{"formula": "AlH3* + ScBr3* → AlH3Br* + ScBr2* step on the (111) surface of Al3Sc with mixed Al/Sc termination", "xc": "harmonic transition-state theory on optB88-vdW//rev-vdW-DF2", "remark": "the same calculation in rev-vdW-DF2 missed its lab check on barriers; the saddle is only one stage's, and another may be higher; DFT didn't follow the whole path", "base-10 logarithm of the per-site forward rate constant in s⁻¹ at 200 °C and unit coverages": 0.9, "base-10 logarithm of the per-site forward rate constant in s⁻¹ at 300 °C and unit coverages": 3.1, "base-10 logarithm of the per-site forward rate constant in s⁻¹ at 400 °C and unit coverages": 4.7}
{"formula": "aqueous equilibrium [Zr(OH)4(H2O)2] + HSO3⁻ + H⁺ ⇌ [Zr(SO3)(OH)2(H2O)4]", "case": "ligand, in any protonation state: sulfite", "xc": "ωB97M-V/C-PCM//B3LYP-D4 with no outer waters and a literature proton hydration energy", "remark": "not checked against measurements, and ωB97M-V/SMD's mean absolute error on binding constants is 8.1 log units", "log_10 K (25 °C)": 6.5}
{"formula": "amorphous ternary oxide containing gallium and zinc in a mole ratio of 1 to 2", "case": "Zn atom (bonded to 4 O; 3.13 Å from the defect) at interstitial H (charge -1; as H on metal; nearest metals Zn at 1.7 Å, Zn at 1.7 Å, Zn at 2.8 Å, Ga at 2.8 Å and Zn at 3.1 Å)", "xc": "HSE06 on r2SCAN geometries", "remark": "such values missed their lab check; a learned potential made the glass; usually not the lowest form at this charge", "C_Q(⁶⁷Zn) [MHz]": 31.0}
{"formula": "the reactant complex of the gas-phase protolysis NbCl5 + N2H4 → Nb(NH2NH)Cl4 + HCl", "case": "singlet", "xc": "PBE0-D3(BJ)//ωB97X-D3(BJ)", "remark": "not checked against measurements", "H − H(separated reactants) at 298 K [kJ mol⁻¹]": -115.6}
{"formula": "amorphous Si3N4 with 4.3 NH2 and 4.3 NH per nm²", "case": "reaction N-H* + SiPh(OMe)3 → N-SiPh(OMe)2* + MeOH (SiPh(OMe)3 = trimethoxy(phenyl)silane), 1.16 nm² cell, gas at 10 Pa", "xc": "transition-state theory on r2SCAN+rVV10", "remark": "this method missed its lab check on sticking probabilities; its edge-sharing tetrahedra may be unusually reactive; one patch of a glass that a learned potential made; the adsorbed and transition states count from slightly different forms of the surface; the slab has a lower form", "activation energy for reaction out of the adsorbed state from the Arrhenius equation at 250 °C [eV]": 1.19, "log10 of the pre-exponential factor for the reaction from the adsorbed state in s⁻¹ at 250 °C": 10.9, "log10 of the first-order rate constant for reaction of the adsorbed species, in s⁻¹, at 250 °C": -0.6}
{"formula": "*CH3CHCHCH2 → *CH2CHCHCH2 + *H over Ru(10-11)", "xc": "rev-vdW-DF2", "carbon-hydrogen distance in the activated complex (bond being broken) [Å]": 1.52, "imaginary frequency of the transition state (magnitude, rigid slab) [1/cm]": 882, "net Bader charge of the adsorbate at the transition state [e]": -0.43, "ZPE correction to E_a,fwd [eV]": -0.12}
{"formula": "oxygen interstitial defect in amorphous In-Ga-Zn oxide of metal composition In:Ga:Zn = 2:1:1", "case": "site geometry at q = 0: peroxide, O(1)–Ga 2.05 Å, O(1)–In 2.49, 2.60 Å, O(2)–In 2.15, 2.21 Å, E_F = E_C, ½O2 reference", "xc": "HISS", "remark": "a learned potential made the glass; not checked against measurements, and a related check on crystals missed; one site in one model", "defect formation energy E^f[X^q] for q = -2 [eV]": -1.53}
{"formula": "amorphous SiO2 with 4.1 OH per nm²", "case": "band of the O-H stretch of OH bonded to Si (one mode per cell) at the reacting site before the step O-H* + O-MoCl4* → (O)2MoCl3* + HCl (earlier: MoCl5 binds at O-H and loses Cl as HCl), 1.5 nm² cell", "xc": "PBEsol", "remark": "one small patch, and a learned potential made the glass", "mean internuclear distance r of the bonds taking part in the stretch [Å]": 0.973}
{"formula": "alpha-gallium nitride", "case": "pair made of a N monovacancy and a Cd substitutional on Ga (V_{N}–Cd_{Ga}), total spin moment of 0 μB in the +2 charge state and 1 μB in the +1 charge state", "xc": "DD-r2SCAN", "remark": "one charge is never the lowest (negative U)", "total mass-weighted distortion ΔQ (+2/+1) [amu^½ Å]": 4.59, "maximum displacement of any atom between the q = +2 and q = +1 geometries [Å]": 0.31}
{"formula": "IGZO (InGaZnO4)", "sg": "P2/m", "case": "pair made of the O self-interstitial and a Si substitutional on Ga (O_{i}–Si_{Ga}), Ga and Zn ordered in rows, charge +1, on the O site with 1 Ga at 1.94 Å and 3 In at 2.21 to 2.23 Å, atom: Zn with 5 O at 1.94 to 2.41 Å, 3.1 Å from the defect", "xc": "r2SCAN ΔSCF", "remark": "such values missed their lab check, which had only other elements", "ΔE_B(Zn 2p) relative to the perfect crystal [eV]": 0.51, "Zn 2p initial-state CLS vs. defect-free bulk [eV]": 0.51, "screening contribution to the Zn 2p binding-energy shift with respect to the pristine crystal [eV]": 0.00}
{"formula": "rearranged form of bare β-Ga2O3(010)", "case": "recoil ejection of O from the surface, outermost O atom with 2 O-Ga bonds to the surface, 8.276 eV recoil along the outward surface normal, 1.37 nm² cell, 0 K, single trajectory", "xc": "r2SCAN molecular dynamics", "upward displacement of the O atom at 5.54 fs [Å]": 0.54, "upward displacement of the O atom at 11.92 fs [Å]": 1.06, "upward displacement of the O atom at 19.72 fs [Å]": 1.58, "upward displacement of the O atom at 28.7 fs [Å]": 2.06, "upward displacement of the O atom at 40.56 fs [Å]": 2.57, "upward displacement of the O atom at 53.91 fs [Å]": 3.01}
{"formula": "Mo(110) with half a monolayer of O adsorbed at three-fold hollows in a (2×1) pattern", "case": "O atom (in CH3O3S; bonded to S, and to 2 Mo of the surface) of reacted MeSO3H (split into CH3O3S (on Mo) and H (on O)), at a coverage of 0.89/nm²", "xc": "r2SCAN ΔSCF on r2SCAN+rVV10 geometries", "remark": "not checked against measurements; other products may be lower", "core-level O 1s binding-energy shift (relative to O bonded to S in gaseous MeSO3H, after adding the adsorbate-free surface's work function) [eV]": -0.73, "initial-state part of the O 1s shift (relative to O bonded to S in gaseous MeSO3H, after adding the adsorbate-free surface's work function) [eV]": 2.27, "final-state (screening) part of the O 1s shift (relative to O bonded to S in gaseous MeSO3H, after adding the adsorbate-free surface's work function) [eV]": -3.00}
{"formula": "mono-Cl-terminated Ge(100)-(2×1) (one Cl bonded to each dimer atom)", "case": "etch step (*Ge)2GeCl2 + Cl(g) → (*Ge)GeCl3 + *Ge• (Cl• breaking the Ge-Ge back bond; once the site has reacted with 1 Cl2), cell area 1.28 nm²", "xc": "transition-state theory on RPBE//r2SCAN+rVV10", "remark": "r2SCAN+rVV10 missed its lab check on barriers; includes the strain of a crowded layer; semilocal DFT tends to lower or remove radicals' barriers; the path was followed in a higher electronic state", "base-10 logarithm of the forward rate constant in s⁻¹ at 25 °C, with the adsorbed state as the initial state": 4.9}
{"formula": "hydroxylated monoclinic ZrO2(-111), with 4.5 bridging OH per nm²", "case": "reaction C4H9O2* + H2O → C4H10O2 + OH* at a full inhibitor layer of butanal (bound by butanal + H* → C4H9O*; 3.0 per nm²), 1.33 nm² cell", "xc": "HSE06-D3(BJ)//r2SCAN+rVV10", "remark": "r2SCAN+rVV10 missed its lab check on layers' densities and losses; a higher saddle may lie on the way", "activation barrier from the adsorbed state [eV]": 1.29, "E_TS − E(separated reactants) [eV]": 0.08}
{"formula": "the reaction N2* → 2 N* on Al-terminated Al3Ti(110)", "xc": "rev-vdW-DF2", "remark": "not checked against measurements", "reaction energy relative to isolated adsorbed species, without coadsorbate interactions [eV]": -1.97}
{"formula": "nitrogen-doped TiO2 (anatase) with oxygen vacancies (O sites per 8 f.u.: 2 substituted, 1 empty)", "case": "most stable configuration found, fully relaxed cell", "xc": "HSE06 on r2SCAN+rVV10 geometries", "remark": "the same calculation in r2SCAN+rVV10 missed its lab check; these methods wrongly put other TiO2 phases below rutile", "energy relative to rutile [meV per formula unit]": -168.7}
{"formula": "Si-precovered (15.4 adatoms/nm²) mixed Co/Si termination of CoSi(100) with one N adatom added", "case": "A = 1.17 nm²", "xc": "optB88-vdW//rev-vdW-DF2", "remark": "the same calculation in rev-vdW-DF2 missed its lab check on clean surfaces; the surface itself rearranges", "ΔE_form (ref. NH3(g) and H2(g)) [eV]": -0.66, "E_ads − E_ads(clean surface), positive if weaker [eV]": -1.35}
{"formula": "Si vacancy near the interface of SiO2 on 4H-SiC(11-20)", "case": "in 4H-SiC, 5.3 Å from interface 2, site coordinated by 4 C", "xc": "r2SCAN", "remark": "one site in one model; the defect moves or rebonds away from this site; the same calculation in HSE06 missed its lab check", "U_eff (q = +1) [eV]": 0.62, "U_eff (q = 0) [eV]": -0.31, "U_eff (q = -1) [eV]": 0.79}
{"formula": "gas-phase reaction Zr(SMe)4 → Zr(SMe)3 + SMe", "xc": "ωB97M(2)//PBE0-D3(BJ)", "remark": "not checked against measurements", "bond dissociation enthalpy, ΔH_298 [kJ mol⁻¹]": 359.3}
{"formula": "anatase TiO2 with 1 Be for Ti and 2 F for O in 16 formula units", "case": "lowest arrangement found, stress-free, space group P1, the ideal anatase cell's axes a ≤ b", "xc": "LDA", "remark": "the same calculation in r2SCAN+rVV10 missed its lab check; the cell is polar, so this may be a frozen ferroelectric's response", "soft-mode frequency along the a axis [1/cm]": 256, "ω_soft (E ∥ b) [1/cm]": 255, "c-axis soft-mode frequency [1/cm]": 345, "Δε_soft/ε_ion along a": 0.11, "ratio of the soft-mode dielectric strength to the ionic permittivity along b": 0.23, "soft-mode share of the c-axis lattice permittivity": 0.19}
{"formula": "rutile TiO2 with 1 Al for Ti and 1 Ta for Ti in 8 formula units", "case": "lowest arrangement found, stress-free, space group Cm, the ideal rutile cell's axes a ≤ b", "xc": "LDA", "remark": "the same calculation in r2SCAN+rVV10 missed its lab check; the cell is polar, so this may be a frozen ferroelectric's response; undoped rutile TiO2 comes out much too soft", "soft-mode frequency along the a axis [1/cm]": 115, "ω_soft (E ∥ b) [1/cm]": 115, "c-axis soft-mode frequency [1/cm]": 115, "Δε_soft/ε_ion along a": 0.31, "ratio of the soft-mode dielectric strength to the ionic permittivity along b": 0.31, "soft-mode share of the c-axis lattice permittivity": 0.10}
{"formula": "Zn and Ti co-doped wurtzite AlN (4.17% and 4.17% of cation sites, respectively)", "case": "fully relaxed, single Al44Zn2Ti2N48 SQS", "xc": "HSE06", "remark": "the same calculation in r2SCAN+rVV10 missed its lab check", "ε_xx^∞ (x ⊥ c)": 4.32, "electronic contribution-only relative permittivity ε_∞,33, 3 ∥ c": 4.54}
{"formula": "single interstitial Ru atom in a-Nb2O5", "case": "q = +1, average of the lowest-energy sites of the cells", "xc": "r2SCAN", "remark": "a learned potential made the glass; charge or spin leaves the guest in some cells", "QTAIM charge of Ru [e]": 1.16, "total spin moment M_tot [Bohr magnetons]": 1}
{"formula": "TaReSi", "sg": "Ima2", "case": "r2SCAN structure, axes c < a < b", "xc": "r2SCAN + Boltzmann transport with a constant mean free path", "remark": "this method missed its lab check; the bands' parts of the mean Hall coefficient nearly cancel, so unequal scattering could change even its sign", "ordinary low-field Hall coefficient R_H for B ∥ a at 295 K (negative for electrons) [×10⁻¹⁰ m³/C]": 9.88, "ordinary Hall coefficient for B ∥ b and ω_cτ ≪ 1 at 295 K (R_H < 0 for electrons) [×10⁻¹⁰ m³/C]": -12.1, "weak-field ordinary Hall constant at 295 K for a c-axis field (positive if hole-like) [×10⁻¹⁰ m³/C]": 2.98, "direction-averaged ordinary low-field Hall coefficient R_H at 295 K (negative for electrons) [×10⁻¹⁰ m³/C]": 0.250}